First-principles data

HSE06+D3(BJ) predicts that ZrHfH4S4 (space group C2/m, No. 12) (remark: doubtful: it includes the strain energy of another functional's geometry) has an energy of mixing from HfH2S2 and ZrH2S2 in the C2/m structure of 0.590 meV/atom.